Simulation summary

Sn6Cu4AuCo (10-10) in P-3m1, No. 164, 10.6-Å-thick slab / DFT-PBEsol / mean distance to the nearest neighbour 2.562 Å / distance between the film's outermost nuclei 9.451 Å / shortest distance between two atoms 2.458 Å
Pd5CuIn2 in Pbam, neutral N interstitial, 32-atom cell / optB88-vdW / density of states within about 0.4 eV of the Fermi level 0.340 states/eV per atom
AgNiPt2 (110) in P4/mmm, No. 123, 3.9-Å-thick slab / DFT-PBEsol / density of states within about 0.2 eV of the Fermi level 1.548 states/eV per atom / spin polarisation near the Fermi level -45.96 % / largest spin moment on one atom 0.808 μB
Ga7PAs2Sb4 in Cm, No. 8, substitutional selenium on the arsenic site (site 2 of 2), 1-in-6 replacement / DFT-PBEsol (remark: doubtful) / substitution energy -0.01 eV
PtMo in P4/mmm, No. 123 / MACE-MPA-0 (machine-learned potential) / volume 15.4 Å³ per atom
Ni5GeSi in P4/mmm, No. 123, substitutional bismuth on the germanium site, 1-in-4 replacement / DFT-PBEsol / density of states within about 0.4 eV of the Fermi level 0.406 states/eV per atom
WSiC2 in R3m, No. 160, neutral tungsten vacancy defect, pure-element reservoirs, 28-atom supercell / SevenNet-l3i5 (machine-learned potential) / formation energy 2.71 eV
Cu4AuSn in C2 / DFT-PBEsol / formation energy -0.03 eV per atom
Mg3Mn2SnBr18 in P-1 / DFT-PBEsol (remark: doubtful: it relaxed to a cell whose proportions differ from the given one's by over 8%) / net magnetic moment 0.25 μB per atom
NiAs-type SnCu in P63/mmc, Pd substituting for Sn, 1 in 16 / DFT (LDA) (remark: doubtful: it includes the strain energy of another functional's geometry) / substitution energy 0.66 eV
AlGa7As2Sb6 in Cm, No. 8, neutral arsenic vacancy defect (next to 4 Ga), supercell size: 32 atoms / DFT-PBEsol / calculated gap between filled and empty levels 0.000 eV
SnVS2Se2 in Cm, No. 8, substitutional iodine on the selenium site (next to 1 Sn and 2 V), 1-in-12 replacement / r2SCAN+D3(BJ) / lattice constant a 13.43 Å / lattice constant b 3.589 Å / lattice constant c 6.403 Å / mean distance from the doped site to its 3 nearest neighbours 3.011 Å / change in volume per atom 3.059 %